With r2SCAN meta-GGA, we obtain for beta-SnS [Cmcm, no. 63] (-1% (010) biaxial strain) a lattice parameter along the a axis of 4.046 Å, a b-axis length of 11.86 Å, a c of 4.048 Å, a calculated density of 5.156 g/cc, an average nearest-neighbor distance of 2.579 Å and a shortest Sn nearest-neighbour distance of 2.579 Å. As measured, unstrained SnS (orthorhombic, Pnma) has a density of 5.22 g/cm³ (298 K). Calculations on MgCdZnHgTe4 [Pmm2] (+2% uniaxial strain along [010], other dimensions held) with PBEsol+D3 yield a computed minimum direct band gap of 0.625 eV.